At the r2SCAN level, Cu₄NdSi₂ in #65 shows a crystal density of 7.18 g/cm3, an E_compound − E_competing phases of 40 meV per atom and a DOS at the Fermi level of 0.28 per eV per atom.

At the r2SCAN level, tetragonal cupric chromite in #141 shows a crystal density of 5.47 g/cm3, an E_compound − E_competing phases of 8 meV per atom and a cohesive energy of 5.12 eV/atom. Experiment gives CuCr2O4 (I41/amd) a density of 5.4 g/cm³ (tetragonal spinel).

At the r2SCAN level, the MnMoAs₂ (1 0 1) surface in #11 shows an Ead (intact H₂O, r2SCAN) of -0.66 eV.

According to r²SCAN+rVV10, YPdZn in Pnma has a magnetic moment per atom of 0.0 μ_B/atom.

At the the study of a defect in HSE06 (with r²SCAN's lattice and size correction) level, Zn_Al in ordered In₀.₅Al₀.₅N in #33 shows a HSE06 acceptor ionisation energy of the defect, measured from the top of the valence band of 0.85 eV and a HSE06 depth of the defect's deepest level from the nearer band edge of 0.85 eV.

According to HSE06, Bi16ZrTi15O56 in P-1 has a calculated E_gap of 3.8 eV.

According to r²SCAN+rVV10, the Mo₈BrF₄₇ (3 1 0) surface in #107 (remark: perhaps lowered by a distortion) has a γ_surf of 0.0 J/m2.

At the r2SCAN level, the tetragonal cadmium diphosphide (0 0 1) surface shows a VBM depth below vacuum of 4.8 eV.